formula; symmetry; case; functional; result
Pd9InSn2; P-3m1; -; DFT-PBEsol; "average DOS within approximately ±0.4 eV of the Fermi level 0.623 states/eV per atom; modulus of rigidity (Hill average) 55.38 GPa; polycrystalline Young's modulus (Hill) 150.5 GPa; highest Gamma-point phonon wavenumber of the calculated cell 206.1 cm^-1; ΔE_mix vs. Pm-3m Pd3Sn and Pm-3m Pd3In 0.824 meV/atom; Voigt-Reuss-Hill Poisson ratio ν_VRH 0.359"
La4Y4Bi3Sb; I4mm; -; DFT-PBEsol; "average DOS within approximately ±0.4 eV of the Fermi level 1.116 states/eV per atom; highest Gamma-point phonon wavenumber of the calculated cell 174.5 cm^-1; ΔE_mix vs. P4/nmm LaYBi and P4/nmm LaYSb 1.169 meV/atom"
TaNb5S6; P-31m; under biaxial strain of +2% in the (0001) plane; DFT-HSE06; "average DOS within approximately ±0.4 eV of the Fermi level 0.502 states/eV per atom; mean biaxial stress (tension positive) 6.331 GPa"
Ag3Tl3Te4Se2; C2/m; -; DFT-r2SCAN; "average DOS within approximately ±0.4 eV of the Fermi level 0.567 states/eV per atom; highest Gamma-point phonon wavenumber of the calculated cell 139.0 cm^-1; ΔE_mix vs. R-3m AgTlSe2 and R-3m AgTlTe2 2.953 meV/atom"
LaCo4Al; Cmmm; -; DFT-r2SCAN; "average DOS within approximately ±0.4 eV of the Fermi level 0.849 states/eV per atom; spin polarisation near the Fermi level -33.86 %; largest atomic spin magnetic moment 1.786 μB"
cubic niobium carbide; -; -; HISS; average DOS within approximately ±0.4 eV of the Fermi level 0.261 states/eV per atom
TaWSe3S; Pm; -; HSE06+D3(BJ); average DOS within approximately ±0.4 eV of the Fermi level 0.347 states/eV per atom
CaHfSb2; Cm; -; DFT-r2SCAN; "average DOS within approximately ±0.4 eV of the Fermi level 0.243 states/eV per atom; highest Gamma-point phonon wavenumber of the calculated cell 190.5 cm^-1"
Mg2Zn2SnWO8; C2/m; -; DFT-r2SCAN; average DOS within approximately ±0.4 eV of the Fermi level 0.200 states/eV per atom
ScMnNiRh; Pmmm; -; DFT-r2SCAN; "average DOS within approximately ±0.4 eV of the Fermi level 0.321 states/eV per atom; spin polarisation near the Fermi level -15.51 %; highest Gamma-point phonon wavenumber of the calculated cell 291.1 cm^-1; largest atomic spin magnetic moment 4.013 μB; ΔE_mix vs. P4/mmm ScMnRh2 and P4/mmm ScMnNi2 -26.06 meV/atom"
In2Al2N3As; Pm; -; DFT-HSE06; "average DOS within approximately ±0.4 eV of the Fermi level 0.056 states/eV per atom; highest Gamma-point phonon wavenumber of the calculated cell 638.7 cm^-1"
Zr3Si; Pm-3n; -; r2SCAN+SOC; average DOS within approximately ±0.4 eV of the Fermi level 1.149 states/eV per atom
Cu3Au-type NbIr3; -; -; DFT-PBEsol; average DOS within approximately ±0.4 eV of the Fermi level 0.422 states/eV per atom
HfTaN; P4/nmm; -; BEEF-vdW; average DOS within approximately ±0.4 eV of the Fermi level 0.485 states/eV per atom
ruthenium; Cmcm; -; optB86b-vdW; average DOS within approximately ±0.4 eV of the Fermi level 0.827 states/eV per atom
Sr4LaZn; P4/mmm; -; r2SCAN+SOC; average DOS within approximately ±0.4 eV of the Fermi level 1.295 states/eV per atom